Calculated properties

| crystal | symmetry | case | method | strongest Raman line between 150 and 450 cm⁻¹ in HSE06 [cm⁻¹] | scattering efficiency of the strongest Raman line between 150 and 450 cm⁻¹ in HSE06 [10⁻⁹ per cm and steradian] | scattering efficiency of all the Raman lines between 150 and 450 cm⁻¹, longitudinal ones aside, in HSE06 [10⁻⁹ per cm and steradian] | share of the strongest Raman line between 150 and 450 cm⁻¹ in the spectrum's area, in HSE06 [%] | highest vibration at Γ, without the longitudinal shift, in HSE06 [cm⁻¹] |
|---|---|---|---|---|---|---|---|---|
| Zn2GaO2N | P6_3mc, hexagonal | window: 150 450 | HSE06 hybrid DFT | 250 | 13.7 | 20.1 | 12 | 638 |